Calculated properties

formula; case; functional; FWHM at 300 K of the luminescence from hole capture by a centre of charge 0 [eV]
orthorhombic Al2Mo3O12; Mo-on-Al antisite defect; r2SCAN with HSE06 band edges; 0.56